Simulation summary

monoclinic HfO2 (P21/c), S on O's site next to S on O's site; HSE06 (remark: S_O–S_O(+6) may not be converged; the host may rearrange around S_O–S_O(+6); a level of S_O–S_O may be missing); binding energy (positive if they attract) (S_O(+2) + S_O(+4) → S_O–S_O(+6)) -0.03 eV